First-principles data

We ran RPBE ΔSCF on r2SCAN+rVV10 geometries on an Al atom (bonded to 3 O) of gaseous triethoxoaluminium (Al(OEt)3) (isolated molecule) (remark: its lab check passed, but lacked some of these elements) and found that its Al 2p3/2 XPS peak shift in binding energy, referenced to Al with 3 bonded Cl neighbours in AlCl<sub>3</sub> vapour is -2.50 eV.
We ran optB88-vdW//rev-vdW-DF2 on the H-transfer step from adsorbed CHOH to the Cu(111) surface, CHOH* → COH* + H* (remark: the same calculation in rev-vdW-DF2 missed its lab check) and found that its forward barrier E<sub>a</sub>,fwd, referenced to the adsorbed reactant is 0.87 eV.
When one He atom in non-crystalline InGaZnO<sub>4</sub> (at one cell's bottleneck, in a ring of 1 Ga, 2 In, 1 Zn and 4 O atoms, centred 1.52 Å from the nearest atom of the undisturbed glass, closest contact He to O 2.07 Å) is calculated with rev-vdW-DF2 on r2SCAN+rVV10 geometries (remark: not checked against measurements; a learned potential made the glass), the activation energy of permeability (peak of the lowest-barrier path across the glass, gas-phase reference) is 1.72 eV and the diffusion barrier (highest point on the lowest-barrier path through the glass, relative to the lowest-energy site) is 1.30 eV.
When an O atom (bonded to 1 Ga and 2 Zn at 1.85 to 1.97 Å) in amorphous ternary oxide containing gallium and zinc in a mole ratio of 1 to 5 (defect-free, quenched sample 2) is calculated with HSE06 on r2SCAN geometries (remark: such values missed their lab check; a learned potential made the glass), the C_Q(¹⁷O) is 6.21 MHz.
When the gas-phase dissociative ionization e⁻ + TiF(OH) → TiF + OH⁺ + 2 e⁻ is calculated with ωB97M-V//ωB97X-D3(BJ) (remark: not checked against measurements), the thermodynamic energy threshold E<sub>thr</sub> at 0 K is 18.17 eV.
We ran ωB97M-V//r2SCAN+rVV10 on the reaction N-H* + MoOF4 → N-MoOF3* + HF on AlN(0001), with NH2 on three in four of the top Al atoms and NH3 on the rest (1.00 nm² cell) (remark: r2SCAN+rVV10 missed its lab check on barriers; an unconfirmed saddle; other bonds change too; the polar slab has an unscreened field; the saddle may be that of another motion) and found that its transition-state energy relative to the separated reactants is -0.15 eV.
We ran PBEsol + Boltzmann transport with a constant mean free path on inverse perovskite InTi<sub>3</sub>C (r2SCAN structure) (remark: the same calculation in r2SCAN missed its lab check) and found that its normal Hall coefficient at 295 K (low field, negative for n-type conduction) is 2.16 ×10⁻¹⁰ m³/C.
When gaseous TaCl4(NSi2H6) (name: tetrachloro(disilylamido)tantalum) is calculated with ωB97X-D3(BJ), the shortest center-to-ligand Ta-Cl distance is 2.296 Å, the longest centre–ligand distance r<sub>max</sub>(Ta–Cl) is 2.336 Å, the Ta–N interatomic distance is 1.903 Å, the θ<sub>min</sub>(Cl–Ta–Cl) is 88 degrees, the largest ∠Cl–Ta–Cl is 174 degrees and the smallest angle between Ta–Cl and Ta–N bonds at the same Ta atom is 93 degrees.
When the reaction Ti* + SiF4(g) → [1 Si in Ti's place]* + TiF4(g) at a top Ti atom (originally bonded to 5 O) on clean TiO<sub>2</sub>(110) (rutile) (1.15 nm² cell) is calculated with RPBE//r2SCAN+rVV10 (remark: not checked against measurements; sensitive to the slab's thickness), the ΔE<sub>rxn</sub> of the conversion is 0.49 eV.
When W on Zr's site in monoclinic ZrO2 [P21/c] (net spin 1 μB at charge +1 and 2 μB at charge 0) is calculated with DD-r2SCAN (remark: such values missed their lab check), the vertical emission energy for radiative capture of an electron by the defect in charge state +1 is 1.21 eV and the vertical electron photoionization energy of the defect in charge state 0 is 3.21 eV.
When the reaction Si-CH3 + CH3OH → Si-OCH3 + CH4 of one molecule with one Si-CH3 bond in Si<sub>27</sub>C<sub>18</sub>O<sub>45</sub>H<sub>54</sub> supercell representing low-k OSG (SiCOH) with 2 terminal methyls per 3 Si (at one 1.83 Å bond picked as typical, with the attacked Si bonded to 3 O and 1 C, and the leaving C to 3 H and 1 Si at angles of 109°, 111° and 112° to the bond) is calculated with transition-state theory on r2SCAN+rVV10 (remark: not checked against measurements; the glass is a bond-switching model; no tunnelling or back reaction), the log₁₀ A (pre-exponential factor A in s⁻¹, with zero-point correction, 25 °C) is 14.4, the base-10 logarithm of the unimolecular rate constant in s⁻¹ for reaction of the pre-reactive complex at 400 °C is -2.9, the common logarithm of the rate per bond in s⁻¹ at sorption equilibrium with 1 bar of gas at 400 °C is -8.5, the log₁₀ A (pre-exponential factor A in s⁻¹, with zero-point correction, 400 °C) is 13.2, the base-10 logarithm of the unimolecular rate constant in s⁻¹ for reaction of the pre-reactive complex at 900 °C is 3.6 and the common logarithm of the rate per bond in s⁻¹ at sorption equilibrium with 1 bar of gas at 900 °C is -2.9.
We ran one-shot HSE06 on r2SCAN+rVV10 orbitals and geometries on a free-standing HfO<sub>2</sub> slab (parent phase: polar orthorhombic Pca21, orientation: (001), cation layers: 6) (polar axis c, at -3% biaxial strain, bare, faces named by its polarization as cut) (remark: not checked against measurements; the film left that phase as it relaxed, and what it became depends on the search) and found that its (E<sub>slab</sub> − N·E<sub>bulk</sub>)/(2A), with E<sub>bulk</sub> at the same strain as the slab is 1.426 J/m^2 and its E − E<sub>bulk</sub>(monoclinic P21/c, unstrained) is 541.4 meV per cation.
When the reaction SiH3* + H* → SiH4(g) (recombinative desorption) at an adatom and the nearest rest atom (N-SiH3 and Ga-H) on (0001)-oriented GaN with a surface that is 2×2 reconstructed with N adatoms and otherwise covered by adsorbed hydrogen (1.05 nm² cell) is calculated with transition-state theory on ωB97M-V//r2SCAN+rVV10 (remark: r2SCAN+rVV10 missed its lab check on barriers; the products lie above the transition state), the log k (base 10, s⁻¹), 700 °C is -3.7, the log k (base 10, s⁻¹), 900 °C is -0.8 and the log k (base 10, s⁻¹), 1100 °C is 1.1.
We ran PBEsol on HSE06 geometries on F on As's site in zinc-blende GaAs [F-43m] (charge +1, spin 1/2, about Cs symmetry, nucleus: F with 2 Ga at 2.04 to 2.05 Å, part of the defect, 3.13 Å from the atom with the most spin) (remark: this charge is never the stable one) and found that its Voronoi spin population of the atom is 0.075 electrons.
We ran a mean-field microkinetic model on rev-vdW-DF2 (worse than guessing on published processes) on Ni(CO)<sub>4</sub>/SiH<sub>4</sub> thermal ALD of NiSi (Ni(CO)<sub>4</sub> dosed first) on Ni/Si-terminated NiSi(111) (doses: 10 Pa for 2 s then 100 Pa for 10 s, with 5 s purges) (remark: this model missed its lab check; growth from the precursor alone may be false; the model has no sink for the precursor's carbon, so any that stays limits growth; no growth of NiSi, with solid C favoured; that may be false, as this functional puts deposition too far uphill) and found that its net Ni GPC at 100 °C is 0.00 atoms/nm² and its net Si GPC at 100 °C is 0.00 atoms/nm².
When one Ti atom filling a single Ir vacancy 2.3 Å beneath the Al/Ir-terminated (110) facet of IrAl is calculated with rev-vdW-DF2 (remark: this method missed its lab check on pure metals), the substitution energy of Ti for Ir relative to bulk Ti and bulk Ir is 0.43 eV and the seg. energy (ref. like site at depth 4.4 Å, negative favors this site) is -1.11 eV.